First-principles data

crystal; space group; method; cell length a [Å]; unit cell dimension c [Å]; crystal density [g/cm^3]; average distance from each atom to its closest neighbor [Å]
rhombohedral La2PbTiO6; R-3; PBEsol; 6.060; 13.90; 7.089; 2.099